With hybrid DFT (HSE06), we obtain for MgBO2F (space group P21/c) a calculated band gap of 8.84 eV.